Relaxed structures from a DFT study of an ordered monolayer of the aminosilane C15H35NOSi (O-H* + R-SiMe2(NMe2) → O-SiMe2R* + HNMe2, R = 11-hydroxyundecyl) on hydroxylated α-Al2O3(0001), with 15.3 bridging OH per nm²

They can include metastable forms, forms that only their symmetry keeps from distorting, and reference structures, such as a clean host or a free molecule. Many lattices were held, and may come from another functional. Learned potentials proposed many of the starting structures, and made any amorphous part.

A slab (21 Al, 26 C, 65 H, 38 O and 2 Si atoms), relaxed in rev-vdW-DF2 with the first 15 atoms held:
152
Lattice="2.6948 7.7793 0 -5.3896 6.2234 0 0 0 48" pbc="T T F"
Al -0.897 4.668 1
Al -5.389 6.224 1
Al -1.796 9.335 1
O -0.621 3.009 1.137
O -2.472 5.258 1.137
O 0.401 5.737 1.137
O -4.091 7.293 1.137
O -1.519 7.677 1.137
O 1.121 8.369 1.137
O -3.37 9.925 1.137
O -0.498 10.404 1.137
O -2.417 12.344 1.137
Al 0.899 2.594 2.002
Al -3.592 4.149 2.002
Al 0.001 7.261 2.002
Al -1.795 2.077 2.3
Al 1.796 5.187 2.301
Al -2.694 6.742 2.299
O -0.221 1.628 3.303
O -2.19 3.67 3.296
O 0.613 4.044 3.308
O -3.874 5.598 3.302
O -1.114 6.289 3.301
O 1.403 6.781 3.294
O -3.092 8.336 3.286
O -0.276 8.714 3.294
O -2.011 10.959 3.301
Al 0.002 0.005 4.181
Al -0.9 4.67 4.195
Al -1.794 9.33 4.164
Al 0.891 2.599 4.644
Al 0.01 7.257 4.637
Al -0.898 11.924 4.642
O -0.639 3.231 5.542
O -2.276 5.13 5.507
O 0.227 5.634 5.513
O -4.269 7.186 5.482
O -1.516 7.906 5.478
O 1.31 8.248 5.514
O -3.175 9.813 5.486
O -0.651 10.307 5.513
O -2.437 12.565 5.511
Al -2.68 6.747 6.393
Al -3.586 11.406 6.447
Al -1.774 2.057 6.468
Al -1.807 9.359 6.745
Al -0.925 4.671 6.819
Al 2.686 7.774 6.78
O -3.804 5.728 7.531
O 0.663 4.212 7.575
O -1.279 6.262 7.625
H -0.519 6.891 7.597
O -0.262 8.882 7.599
O -2.174 10.898 7.623
H -1.447 11.564 7.633
O -0.384 1.537 7.655
H 0.366 2.177 7.678
O -2.944 8.237 7.662
O 1.607 6.714 7.845
O -1.949 3.583 7.94
H 0.889 4.316 8.512
H -3.644 5.913 8.468
H -2.542 7.918 8.49
H -0.152 9.105 8.537
Si 1.677 6.723 9.521
Si -1.902 3.585 9.62
H -4.563 6.892 9.696
H -3.058 10.543 9.666
H -2.321 6.121 9.839
H -0.668 7.464 9.782
H 0.484 2.725 9.901
H -1.281 9.807 10.043
H -4.046 5.226 10.09
H 0.66 4.598 10.215
C 1.67 4.998 10.213
C -4.85 5.952 10.179
H 0.483 8.695 10.218
C -1.826 5.299 10.357
H -0.779 5.58 10.409
C 0.25 7.637 10.361
H -0.708 1.651 10.516
C -0.447 2.709 10.485
C -0.686 10.591 10.523
H -1.383 11.376 10.819
H -4.95 6.163 11.252
H -3.411 11.233 11.268
H -2.212 5.246 11.39
H -0.281 10.178 11.463
H -3.546 8.531 11.725
C -0.15 3.141 11.938
C -0.109 7.462 11.864
H 0.017 4.226 12.018
H -1.032 8.052 12.022
H -0.403 6.422 12.073
C -4.313 8.636 12.517
H -1.028 2.949 12.587
H 1.483 8.744 12.647
H -2.867 12.695 12.583
H -4.589 7.603 12.795
C 0.899 7.865 12.955
C 1.839 6.743 13.403
H -3.052 10.166 13.369
H 1.233 5.84 13.595
C -3.677 9.328 13.726
H -3.392 5.525 13.841
H 0.323 8.189 13.842
H -2.278 7.683 13.915
H -1.317 11.687 14.182
H 0.927 3.558 14.36
C -3.977 4.939 14.578
C -2.819 8.388 14.577
C -2.706 13.284 14.651
H 0.041 0.377 14.801
H -1.084 9.641 14.816
H -1.246 5.234 15.183
H -3.481 7.764 15.205
H -1.687 3.536 15.401
H 2.179 6.66 15.55
C -1.804 9.103 15.464
H -0.657 7.297 15.784
C -1.783 4.54 15.859
C -3.26 4.935 15.928
H -2.305 9.87 16.082
H 0.806 9.25 16.302
H -3.339 5.935 16.394
C -1.037 8.151 16.38
H 0.941 4.761 16.564
H -1.094 12.018 16.608
H 0.43 3.087 16.803
H -1.732 7.727 17.128
C 0.139 8.826 17.078
C 0.349 4.103 17.228
C -1.116 4.542 17.238
H 0.146 1.002 17.393
H 1.145 6.943 17.436
H -1.199 5.555 17.676
H -0.232 9.68 17.673
H -1.687 3.871 17.909
C 0.966 7.895 17.969
C -0.388 0.753 18.328
C 0.972 4.104 18.626
O -3.131 9.702 18.674
H -1.962 12.93 18.667
H -3.265 8.74 18.83
H -0.564 1.705 18.858
H 0.396 7.642 18.883
H 1.111 5.143 18.974
C -4.854 6.118 19.166
H 0.281 3.619 19.344
O -3.616 6.859 19.315
H -2.968 6.311 19.793
H -2.598 13.691 20.161

A slab (21 Al, 26 C, 65 H, 38 O and 2 Si atoms), relaxed in rev-vdW-DF2 with the first 15 atoms held:
152
Lattice="2.6948 7.7793 0 -5.3896 6.2234 0 0 0 48" pbc="T T F"
Al -0.897 4.668 1
Al -5.389 6.224 1
Al -1.796 9.335 1
O -0.621 3.009 1.137
O -2.472 5.258 1.137
O 0.401 5.737 1.137
O -4.091 7.293 1.137
O -1.519 7.677 1.137
O 1.121 8.369 1.137
O -3.37 9.925 1.137
O -0.498 10.404 1.137
O -2.417 12.344 1.137
Al 0.899 2.594 2.002
Al -3.592 4.149 2.002
Al 0.001 7.261 2.002
Al -1.796 2.076 2.302
Al -2.693 6.744 2.298
Al -3.592 11.409 2.3
O -0.216 1.625 3.303
O -2.19 3.669 3.299
O 0.614 4.042 3.305
O -3.868 5.601 3.294
O -1.12 6.296 3.302
O 1.401 6.781 3.286
O -3.09 8.336 3.293
O -0.283 8.714 3.307
O -2.01 10.955 3.302
Al -0.898 4.676 4.188
Al -5.384 6.219 4.165
Al -1.8 9.333 4.187
Al 0.893 2.592 4.643
Al -3.582 4.142 4.639
Al -0.001 7.267 4.64
O -0.645 3.226 5.528
O -2.283 5.132 5.517
O 0.215 5.631 5.479
O -4.246 7.196 5.506
O -1.527 7.906 5.528
O 1.319 8.255 5.492
O -3.173 9.803 5.497
O -0.663 10.302 5.529
O -2.418 12.569 5.475
Al 1.798 5.189 6.388
Al -1.78 2.058 6.463
Al -2.668 6.74 6.455
Al 0.001 0.014 6.743
Al -0.931 4.657 6.801
Al -1.807 9.352 6.801
O 0.664 4.19 7.529
O -0.372 1.546 7.641
H 0.342 2.225 7.633
O -3.835 5.743 7.572
O -1.286 6.218 7.646
O -0.231 8.89 7.601
O -2.194 10.922 7.631
H -1.451 11.569 7.622
O 1.546 6.684 7.66
H -0.52 6.838 7.664
O -1.971 3.578 7.91
O -2.843 8.252 7.861
H 0.851 4.363 8.463
H -3.699 5.993 8.5
H 1.934 6.367 8.495
H 0.006 8.929 8.54
Si -2.864 8.271 9.536
Si -2.007 3.605 9.587
H -0.166 5.389 9.74
H -4.911 6.821 9.721
H -3.322 10.752 9.707
H 0.629 3.476 9.894
H -1.71 12.252 9.854
H -0.534 7.438 9.976
H 1.316 8.892 10.052
C -3.706 9.822 10.139
C -3.948 6.931 10.232
C -1.01 5.013 10.321
H -3.436 5.974 10.269
H -1.529 10.617 10.341
H -1.674 5.862 10.447
H -0.761 9.115 10.375
C -1.03 11.584 10.398
C -1.359 2.094 10.539
C -1.223 8.133 10.476
H -0.33 2.274 10.854
H -3.663 9.918 11.23
H -0.647 4.718 11.321
H -4.159 7.185 11.282
H 0.749 9.803 11.47
C -0.953 11.988 11.888
H -2.94 5.042 12.045
C -1.242 7.815 11.998
H -2.715 13.253 11.952
H -1.464 6.749 12.167
H -0.214 7.96 12.387
H -3.031 11.589 12.433
H -3.247 8.4 12.539
H -0.531 11.15 12.476
C -2.289 12.403 12.517
H -2.075 9.709 12.637
C -2.213 8.636 12.844
C -2.126 12.791 13.988
H -4.021 5.775 14.078
H 1.693 8.05 14.145
C -2.146 8.439 14.36
H 1.154 6.395 14.457
C 1.988 7.102 14.639
H -2.095 7.361 14.612
H -4.279 8.514 14.645
H -3.504 10.096 14.595
H -1.766 11.911 14.558
H -1.225 8.898 14.767
C -3.387 9.07 14.998
C 2.136 7.329 16.144
H -5.092 6.45 16.334
H 0.663 8.9 16.386
H 0.501 4.518 16.489
H 0.011 7.264 16.538
C -3.432 9.151 16.523
H -0.198 2.902 16.621
H -2.992 12.59 16.628
C 0.881 7.897 16.804
H -2.584 9.761 16.892
C 0.633 3.537 16.988
H -3.304 8.143 16.965
H -0.986 5.306 18.309
C 0.981 7.986 18.327
H -1.682 3.688 18.445
C 0.477 3.731 18.495
H -1.161 7.946 18.602
H 1.841 8.621 18.612
H 1.201 6.978 18.729
H -0.462 9.567 18.692
C -0.882 4.342 18.846
H 1.286 4.387 18.873
H 0.597 2.761 19.015
C -0.293 8.514 18.99
H -2.552 6.157 19.999
H -3.279 4.56 20.282
C -1.115 4.569 20.338
C -0.259 8.385 20.512
C -2.466 5.234 20.61
H -2.423 8.541 20.572
H -0.312 5.204 20.753
H -0.094 7.326 20.776
H -1.071 3.612 20.888
H 0.595 8.943 20.934
C -1.547 8.832 21.186
H -1.569 9.929 21.316
O -2.701 5.51 21.987
H -2.236 6.345 22.227
O -1.616 8.177 22.474
H -2.273 8.633 23.031

A slab (21 Al, 26 C, 65 H, 38 O and 2 Si atoms), relaxed in rev-vdW-DF2 with the first 15 atoms held:
152
Lattice="2.6948 7.7793 0 -5.3896 6.2234 0 0 0 48" pbc="T T F"
Al -0.897 4.668 1
Al -5.389 6.224 1
Al -1.796 9.335 1
O -0.621 3.009 1.137
O -2.472 5.258 1.137
O 0.401 5.737 1.137
O -4.091 7.293 1.137
O -1.519 7.677 1.137
O 1.121 8.369 1.137
O -3.37 9.925 1.137
O -0.498 10.404 1.137
O -2.417 12.344 1.137
Al 0.899 2.594 2.002
Al -3.592 4.149 2.002
Al 0.001 7.261 2.002
Al -1.795 2.077 2.3
Al 1.796 5.187 2.302
Al -2.693 6.742 2.3
O -0.222 1.629 3.303
O -2.19 3.67 3.297
O 0.613 4.044 3.309
O -3.874 5.598 3.302
O -1.114 6.29 3.302
O 1.403 6.781 3.295
O -3.092 8.336 3.286
O -0.276 8.714 3.294
O -2.011 10.959 3.301
Al 0.002 0.006 4.181
Al -0.9 4.67 4.196
Al -1.794 9.33 4.165
Al 0.891 2.6 4.644
Al 0.01 7.257 4.637
Al -0.898 11.924 4.642
O -0.641 3.23 5.541
O -2.276 5.13 5.508
O 0.227 5.634 5.513
O -4.269 7.187 5.482
O -1.516 7.906 5.477
O 1.31 8.248 5.513
O -3.174 9.814 5.486
O -0.651 10.307 5.512
O -2.437 12.565 5.511
Al -2.68 6.748 6.393
Al -3.587 11.407 6.447
Al -1.774 2.056 6.467
Al -1.807 9.36 6.744
Al -0.926 4.67 6.822
Al 2.687 7.774 6.78
O -3.804 5.731 7.532
O 0.663 4.211 7.573
O -1.278 6.263 7.625
H -0.518 6.89 7.597
O -0.262 8.883 7.598
O -2.173 10.899 7.622
H -1.446 11.565 7.634
O -0.385 1.536 7.654
H 0.365 2.177 7.677
O -2.943 8.238 7.662
O 1.606 6.713 7.844
O -1.948 3.585 7.944
H 0.891 4.308 8.51
H -3.649 5.923 8.468
H -2.538 7.919 8.49
H -0.151 9.107 8.536
Si 1.677 6.72 9.52
Si -1.899 3.584 9.624
H -4.561 6.888 9.711
H -3.05 10.545 9.657
H -2.306 6.12 9.845
H -0.667 7.456 9.786
H 0.486 2.717 9.898
H -4.042 5.212 10.06
H -1.281 9.808 10.052
H 0.663 4.588 10.197
C 1.672 4.992 10.205
C -4.844 5.938 10.177
H 0.482 8.693 10.207
C -1.822 5.296 10.368
H -0.775 5.571 10.439
C 0.253 7.636 10.361
H -0.706 1.646 10.52
C -0.444 2.703 10.485
C -0.681 10.59 10.531
H -1.375 11.374 10.839
H -4.929 6.124 11.256
H -3.417 11.221 11.261
H -2.224 5.24 11.395
H -0.269 10.171 11.465
H -3.536 8.53 11.718
C -0.141 3.137 11.937
C -0.1 7.472 11.866
H 0.025 4.222 12.015
H -1.016 8.072 12.025
H -0.406 6.436 12.081
C -4.301 8.634 12.512
H -1.016 2.944 12.589
H 1.529 8.723 12.623
H -2.889 12.646 12.599
H -4.574 7.601 12.791
C 0.919 7.868 12.95
C 1.829 6.729 13.418
H -3.04 10.166 13.361
H 1.198 5.848 13.628
C -3.665 9.328 13.721
H -3.392 5.541 13.835
H 0.355 8.228 13.831
H -2.258 7.691 13.916
H -1.298 11.693 14.167
H 0.938 3.56 14.353
C -3.966 4.943 14.57
C -2.808 8.391 14.575
C -2.702 13.271 14.657
H 0.036 0.364 14.814
H -1.085 9.656 14.826
H -1.231 5.251 15.175
H -3.471 7.762 15.197
H -1.66 3.55 15.394
C -1.804 9.112 15.47
H 2.199 6.637 15.559
H -0.649 7.313 15.797
C -1.765 4.554 15.851
C -3.245 4.938 15.918
H -2.314 9.876 16.085
H 0.799 9.281 16.307
H -3.331 5.935 16.389
C -1.034 8.167 16.39
H 0.958 4.8 16.569
H -1.074 12.014 16.595
H 0.462 3.121 16.808
H -1.727 7.74 17.138
C 0.139 8.85 17.085
C 0.367 4.137 17.231
C -1.101 4.562 17.232
H 0.146 1.045 17.376
H 1.159 6.974 17.435
H -1.196 5.574 17.668
H -0.237 9.7 17.684
H -1.67 3.886 17.901
C 0.98 7.924 17.969
C -0.374 0.789 18.317
C 0.982 4.146 18.633
H -1.942 12.966 18.636
O -3.115 9.757 18.692
H -3.243 8.791 18.824
H -0.549 1.738 18.853
H 0.42 7.667 18.889
H 1.109 5.185 18.981
C -4.826 6.154 19.138
H 0.29 3.654 19.346
O -3.585 6.895 19.265
H -2.928 6.345 19.731
H -2.551 13.727 20.141

A slab (28 Al, 26 C, 68 H, 50 O and 2 Si atoms), relaxed in rev-vdW-DF2 with the first 20 atoms held:
174
Lattice="-8.9827 3.1117 0 -2.6948 -7.7793 0 0 0 48" pbc="T T F"
Al -3.592 -3.111 1
Al -8.084 -1.556 1
Al 0.001 0 1
Al -4.49 1.556 1
O -4.269 -7.189 1.137
O -8.76 -5.633 1.137
O -5.887 -5.154 1.137
O -3.316 -4.77 1.137
O -10.379 -3.598 1.137
O -7.807 -3.214 1.137
O -5.167 -2.522 1.137
O -2.294 -2.043 1.137
O -9.658 -0.966 1.137
O -6.785 -0.487 1.137
O -4.214 -0.102 1.137
O -8.705 1.453 1.137
Al -1.796 -5.186 2.002
Al -6.287 -3.63 2.002
Al -2.694 -0.518 2.002
Al -7.185 1.038 2.002
Al -4.492 -5.705 2.301
Al -8.981 -4.147 2.303
Al -5.391 -1.037 2.301
Al -9.879 0.519 2.298
O -2.911 -6.16 3.304
O -7.401 -4.6 3.312
O -4.893 -4.116 3.292
O -2.076 -3.735 3.292
O -9.38 -2.555 3.301
O -6.577 -2.183 3.3
O -3.81 -1.485 3.29
O -1.294 -0.991 3.296
O -8.306 0.069 3.298
O -5.784 0.554 3.298
O -2.977 0.936 3.301
O -7.464 2.492 3.296
Al -11.67 -4.669 4.177
Al -3.596 -3.114 4.161
Al -8.086 -1.552 4.189
Al -4.493 1.553 4.19
Al -1.8 -5.186 4.641
Al -2.691 -0.512 4.634
Al -7.182 1.039 4.639
Al -6.298 -3.635 4.651
O -4.1 -7.29 5.531
O -6.062 -5.277 5.532
O -3.324 -4.546 5.486
O -10.552 -3.695 5.525
O -7.831 -2.997 5.538
O -4.98 -2.621 5.468
O -2.472 -2.147 5.477
O -9.477 -1.086 5.515
O -6.982 -0.601 5.485
O -4.196 0.122 5.516
O -8.709 1.688 5.487
O -5.872 2.033 5.496
Al -5.393 -1.038 6.408
Al -9.876 0.524 6.41
Al -4.488 -5.69 6.47
Al -8.973 -4.17 6.467
Al -3.607 -3.08 6.734
Al -2.715 -7.749 6.768
Al -7.179 -6.221 6.799
Al -8.115 -1.549 6.806
H -2.374 -5.533 7.639
O -10.159 -5.118 7.615
O -4.764 -4.183 7.596
O -2.065 -3.573 7.581
O -6.53 -2.025 7.578
O -1.172 -1.101 7.643
O -5.698 0.45 7.589
H -7.717 0.635 7.646
O -3.1 -6.202 7.66
O -7.598 -4.678 7.662
H -6.849 -4.034 7.665
O -3.997 -1.561 7.656
H -3.216 -0.959 7.676
O -8.495 0.025 7.657
O -5.702 -6.615 7.877
O -9.165 -2.626 7.889
H -4.563 -4.371 8.527
H -1.941 -3.339 8.514
H -6.339 -1.858 8.513
H -0.808 -1.416 8.49
H -5.456 0.185 8.491
H -9.959 -4.958 8.55
Si -5.641 -6.607 9.556
Si -9.162 -2.555 9.559
H -3.313 -7.452 9.675
H -2.627 -5.106 9.762
H -7.606 -0.61 9.813
H -6.376 -4.199 9.911
H -4.555 -0.738 9.865
H -8.463 -4.932 9.957
H -5.414 0.829 10.138
C -5.641 -4.885 10.35
C -1.701 -4.809 10.27
H -1.613 -3.712 10.28
H -6.751 -2.107 10.345
C -7.722 -1.582 10.315
H -2.462 -1.627 10.267
C -4.464 0.286 10.268
H -10.19 -4.705 10.358
H -4.654 -4.388 10.379
C -9.181 -4.249 10.438
C -1.46 0.308 10.38
H -0.817 -1.718 10.905
C -1.74 -1.106 10.926
H -3.844 -6.82 11.221
H -1.796 -5.11 11.328
H -5.91 -5.045 11.41
H -7.983 -1.377 11.367
H -4.332 0.183 11.355
H -7.73 1.312 11.779
C -8.846 -4.099 11.937
H -3.978 -2.381 11.881
H -7.869 -3.596 12.043
H -5.297 1.728 12.345
H -9.585 -3.428 12.415
H -2.55 -3.265 12.413
C -2.294 -1.129 12.366
C -3.154 -2.364 12.623
H -2.883 -0.214 12.566
C -8.792 -5.403 12.741
C -7.408 1.595 12.798
H -9.192 -0.54 13.016
H -1.455 -1.093 13.085
H -6.653 -0.405 13.165
H -8.2 2.259 13.199
H -5.405 -3.756 13.429
C -7.314 0.334 13.662
H -8.492 -5.154 13.776
H -3.915 -4.642 13.761
C -3.748 -2.507 14.024
C -8.672 -0.3 13.965
C -4.547 -3.808 14.129
H -10.479 -2.372 14.171
H -7.96 -2.318 14.315
H -4.4 -1.642 14.256
H -9.31 0.445 14.478
H -6.818 0.583 14.619
H -6.594 -5.479 14.745
H -2.938 -2.494 14.779
C -8.586 -1.56 14.828
H -2.724 -7.406 15.087
C -9.961 -2.158 15.127
H -5.093 -6.305 15.164
C -5.791 -5.516 15.505
C -5.067 -4.169 15.52
H -9.205 -4.149 15.498
H -1.608 -4.516 15.641
H -8.058 -1.327 15.774
H -5.743 -3.374 15.889
H -5.215 0.586 15.94
C -9.916 -3.44 15.962
C -11.286 -4.109 16.093
H -4.221 -4.206 16.235
H -7.835 1.656 16.33
H -3.758 -0.287 16.448
H -3.011 -6.546 16.609
C -4.455 0.518 16.74
C -6.401 -5.932 16.843
C -8.532 2.351 16.839
O -0.878 -1.317 16.872
H -9.508 -3.214 16.966
H -7.093 -5.14 17.189
H -0.828 -2.212 17.255
H -5.604 -6.008 17.608
O -5.988 -1.021 17.757
H -8.155 2.511 17.87
C -5.159 0.13 18.026
H -5.785 0.972 18.385
H -6.286 -1.395 18.606
H -4.416 -0.102 18.813

A slab (28 Al, 26 C, 68 H, 50 O and 2 Si atoms), relaxed in rev-vdW-DF2 with the first 20 atoms held:
174
Lattice="8.9827 -3.1117 0 -1.7965 9.3351 0 0 0 48" pbc="T T F"
Al 4.492 -1.556 1
Al 0.001 0 1
Al 3.594 3.112 1
Al -0.897 4.668 1
O 7.409 -2.522 1.137
O 2.917 -0.966 1.137
O 5.79 -0.487 1.137
O 8.362 -0.103 1.137
O 1.299 1.069 1.137
O 3.871 1.453 1.137
O 6.511 2.146 1.137
O 2.019 3.702 1.137
O 4.892 4.181 1.137
O 7.464 4.565 1.137
O 0.401 5.737 1.137
O 2.972 6.121 1.137
Al 5.39 1.038 2.002
Al 0.899 2.593 2.002
Al 4.492 5.705 2.002
Al 0.001 7.261 2.002
Al 7.189 -1.038 2.3
Al 2.693 0.521 2.302
Al 6.287 3.632 2.298
Al 1.8 5.184 2.3
O 4.268 0.07 3.292
O 6.788 0.559 3.285
O -0.209 1.621 3.31
O 2.296 2.115 3.315
O 5.105 2.493 3.298
O 0.624 4.042 3.3
O 3.374 4.728 3.302
O 5.891 5.219 3.303
O -1.117 6.295 3.297
O 1.399 6.781 3.293
O 4.206 7.152 3.295
O -0.282 8.716 3.301
Al 4.487 -1.552 4.163
Al 3.598 3.111 4.198
Al -0.896 4.667 4.161
Al -1.794 9.33 4.197
Al 5.382 1.043 4.627
Al 4.491 5.708 4.637
Al 0 7.26 4.638
Al 0.905 2.59 4.656
O 7.612 -2.631 5.486
O 5.599 -0.606 5.46
O 8.338 0.127 5.481
O 3.881 1.676 5.507
O 6.679 2.052 5.486
O 4.685 4.096 5.527
O 0.214 5.617 5.479
O 2.953 6.296 5.502
O -1.495 7.924 5.522
O 1.294 8.251 5.512
O 1.15 0.959 5.551
O 2.214 3.588 5.558
Al 7.174 -1.047 6.395
Al 6.292 3.689 6.425
Al 2.743 0.512 6.473
Al 1.766 5.152 6.458
Al 8.029 1.587 6.732
Al 2.698 7.721 6.732
Al 0.043 0.066 6.828
Al 3.617 3.134 6.822
O 6.044 -1.972 7.605
O 8.559 -1.47 7.622
O 4.124 -0.084 7.629
O 6.813 0.513 7.647
H 0.314 2.297 7.636
O 7.681 3.136 7.609
O 0.556 4.183 7.599
O 5.995 5.206 7.616
O 1.499 6.646 7.605
H -0.503 6.822 7.638
H 5 0.364 7.655
O 2.509 1.974 7.684
O 5.177 2.79 7.67
H 4.552 6.429 7.689
O 1.487 -0.367 7.906
H 5.597 1.946 7.92
O 3.137 4.581 7.901
H 7.112 0.095 8.479
H 2.848 1.677 8.547
H 0.651 4.388 8.543
H 6.166 4.825 8.494
H 1.774 6.522 8.529
Si 1.501 -0.427 9.593
Si 3.133 4.638 9.579
H 3.871 0.228 9.682
H -1.228 6.581 9.894
H 2.649 7.192 9.887
H -0.11 1.47 10.026
H 1.306 2.93 10.012
H 0.537 6.569 10.006
H 4.627 2.674 10.081
H 5.492 4.179 10.063
H 4.332 6.77 10.088
H 6.254 6.148 10.223
C 3.311 6.395 10.254
C -0.36 7.148 10.254
C 0.025 0.441 10.383
C 3.039 0.362 10.391
C 4.553 3.719 10.418
C 1.563 3.93 10.388
H 0.656 4.559 10.35
H 2.883 1.451 10.499
H 5.531 -0.289 11.077
H 3.138 6.328 11.342
H -0.405 7.208 11.351
H 0.208 0.462 11.474
H 1.789 3.825 11.465
C 3.498 -0.191 11.76
H 1.53 8.056 11.823
H 6.522 2.855 11.868
C 4.993 0.07 11.976
H 5.178 1.157 12.019
C 4.574 3.762 11.966
H 6.532 4.595 12.107
H 7.545 -0.848 12.264
H 3.967 2.933 12.377
C 6.028 3.668 12.434
H 4.128 4.692 12.367
H 2.904 0.256 12.581
H 5.364 -1.675 13.211
C 5.619 -0.597 13.201
C 7.142 -0.434 13.208
H 7.393 0.645 13.198
H 0.796 1.722 13.443
H -0.634 6.081 13.356
C 6.33 3.456 13.914
H -0.837 7.736 13.931
H 5.188 -0.174 14.13
C -1.139 6.688 14.134
H 5.977 2.457 14.232
H 0.616 3.28 14.262
H 7.61 -2.182 14.402
C 7.849 -1.099 14.388
C 0.385 2.199 14.355
H 5.79 4.198 14.534
H 1.359 5.91 14.602
H 3.041 1.206 14.748
H 7.452 -0.687 15.337
H 2.846 2.878 15.294
H 1.208 7.485 15.386
C -0.577 6.262 15.49
C 0.948 6.413 15.503
C 1.092 1.646 15.593
C 2.611 1.827 15.558
H 0.848 0.574 15.72
H -0.845 5.205 15.686
H 3.512 5.517 15.691
H 5.295 0.94 16.253
H -1.025 6.852 16.312
H 5.003 2.691 16.356
H 0.69 2.158 16.489
H 5.702 4.989 16.611
C 3.176 5.972 16.645
H 3.455 7.043 16.579
C 1.653 5.849 16.736
C 4.79 1.728 16.846
C 3.285 1.494 16.892
H 1.381 4.781 16.852
H 3.068 0.446 17.178
C 5.442 5.357 17.628
H 1.285 6.358 17.647
H 2.855 2.133 17.684
H 5.799 6.4 17.687
C 3.924 5.31 17.804
H 3.61 4.253 17.882
O 5.405 1.841 18.144
H 5.904 3.689 18.578
O 6.16 4.637 18.626
H 5.181 1.061 18.683
H 3.654 5.784 18.764

A slab (28 Al, 26 C, 68 H, 50 O and 2 Si atoms), relaxed in rev-vdW-DF2 with the first 20 atoms held:
174
Lattice="-8.9827 3.1117 0 -2.6948 -7.7793 0 0 0 48" pbc="T T F"
Al -3.592 -3.111 1
Al -8.084 -1.556 1
Al 0.001 0 1
Al -4.49 1.556 1
O -4.269 -7.189 1.137
O -8.76 -5.633 1.137
O -5.887 -5.154 1.137
O -3.316 -4.77 1.137
O -10.379 -3.598 1.137
O -7.807 -3.214 1.137
O -5.167 -2.522 1.137
O -2.294 -2.043 1.137
O -9.658 -0.966 1.137
O -6.785 -0.487 1.137
O -4.214 -0.102 1.137
O -8.705 1.453 1.137
Al -1.796 -5.186 2.002
Al -6.287 -3.63 2.002
Al -2.694 -0.518 2.002
Al -7.185 1.038 2.002
Al -4.492 -5.702 2.303
Al -8.981 -4.146 2.299
Al -0.898 -2.595 2.297
Al -5.389 -1.039 2.303
O -2.908 -6.157 3.298
O -7.407 -4.592 3.298
O -4.889 -4.103 3.305
O -2.074 -3.731 3.302
O -9.377 -2.553 3.301
O -6.57 -2.181 3.318
O -3.813 -1.496 3.305
O -1.301 -1.006 3.292
O -8.305 0.066 3.297
O -5.786 0.553 3.291
O -2.982 0.929 3.293
O -7.466 2.49 3.288
Al -7.19 -6.218 4.17
Al -3.587 -3.116 4.195
Al -8.089 -1.55 4.194
Al -8.982 3.103 4.161
Al -1.799 -5.191 4.641
Al -2.701 -0.52 4.635
Al -7.182 1.036 4.632
Al -6.294 -3.624 4.654
O -4.071 -7.298 5.47
O -6.066 -5.274 5.468
O -3.317 -4.534 5.493
O -10.524 -3.705 5.51
O -7.827 -2.991 5.548
O -2.503 -2.136 5.532
O -9.489 -1.086 5.522
O -6.992 -0.598 5.494
O -4.221 0.078 5.51
O -8.706 1.682 5.474
O -5.867 2.023 5.482
O -4.984 -2.617 5.563
Al -4.485 -5.709 6.414
Al -0.903 -2.572 6.409
Al -5.438 -1.03 6.438
Al -8.946 -4.188 6.465
Al -11.662 -4.629 6.737
Al -3.619 -3.089 6.825
Al -8.157 -1.558 6.815
Al -4.457 1.537 6.755
O -5.62 -6.664 7.635
O -3.08 -6.209 7.607
H -2.353 -5.546 7.629
O -10.137 -5.145 7.604
O -7.561 -4.713 7.632
O -4.777 -4.257 7.623
O -2.045 -3.59 7.617
O -6.579 -1.986 7.639
O -1.159 -1.059 7.605
O -8.504 0.042 7.631
O -5.655 0.445 7.603
H -7.732 0.659 7.612
H -6.799 -4.09 7.689
H -2.662 0.167 7.68
O -9.172 -2.661 7.911
O -3.983 -1.654 7.947
H -9.918 -5.011 8.54
H -4.559 -4.672 8.476
H -1.858 -3.334 8.534
H -0.837 -1.317 8.485
H -5.425 0.306 8.536
H -6.518 -1.675 8.556
Si -9.244 -2.733 9.588
Si -3.9 -1.607 9.611
H -5.748 -3.234 9.735
H -8.429 -0.42 9.727
H -4.02 0.883 9.833
H -2.66 -6.561 9.924
H -2.531 -4.805 10.049
H -7.54 -4.54 10.108
H -1.471 -2.443 10.117
H -1.645 -0.655 10.144
H -9.162 -5.237 10.193
C -2.014 -5.747 10.284
C -4.522 0.034 10.327
H -5.611 0.21 10.343
C -8.579 -4.318 10.383
H -4.304 -3.957 10.406
C -4.9 -3.025 10.408
C -2.154 -1.611 10.359
H -7.207 -1.515 10.363
C -8.291 -1.295 10.384
H -10.919 -2.703 11.383
H -4.208 0.053 11.385
H -8.173 1.144 11.386
H -8.639 -4.153 11.475
H -2.29 -1.652 11.454
C -5.419 -2.779 11.838
C -8.674 -0.9 11.823
H -9.771 -0.792 11.905
H -6.347 -3.358 11.995
H -5.715 -1.722 11.956
C -8.031 0.433 12.225
H -6.936 0.31 12.329
H -8.395 -1.693 12.544
H -10.918 -4.713 12.74
H -3.416 -2.862 12.718
C -4.454 -3.147 12.973
H -4.443 -4.247 13.095
H -0.718 -1.995 13.415
H -4.688 -0.486 13.381
C -8.595 1.083 13.489
C -8.063 2.505 13.681
H -9.66 -5.307 13.831
H -2.085 -5.649 13.977
C -4.857 -2.453 14.28
C -4.405 -0.991 14.324
H -5.959 -2.499 14.384
H -3.297 -0.958 14.363
H -8.368 0.463 14.379
H -7.336 -6.047 14.551
H -0.827 0.183 14.679
C -11.406 -4.499 14.827
C -10.894 -3.062 14.938
H -9.795 -3.076 15.079
H -2.15 -3.421 15.232
H -4.446 -2.988 15.151
H -6.089 -0.182 15.397
C -4.985 -0.19 15.488
C -4.479 1.251 15.537
H -6.078 -6.528 15.698
H -7.483 -3.793 15.663
H -8.539 2.75 15.784
H -3.65 -5.322 15.903
C -2.555 -5.371 16.068
C -1.992 -3.954 16.19
H -9.881 -0.898 16.338
H -2.187 -1.245 16.403
H -4.754 -0.689 16.447
H -6.248 2.086 16.455
C -7.848 -5.691 16.623
C -7.348 -4.247 16.665
H -7.583 -1.531 16.704
H -6.257 -4.243 16.854
H -2.412 -5.904 17.029
H -3.71 -3.107 17.224
C -2.61 -3.153 17.337
C -2.077 -1.733 17.393
H -9.141 -3.359 17.502
H -0.997 -1.747 17.642
H -4.99 1.61 17.608
C -8.056 -3.385 17.71
C -7.531 -1.961 17.727
H -6.47 -1.946 18.04
H -2.405 -3.653 18.299
O -2.819 -1.006 18.39
H -2.401 -0.136 18.518
O -8.339 -1.188 18.633
H -7.936 -3.825 18.716
H -7.869 -0.36 18.84
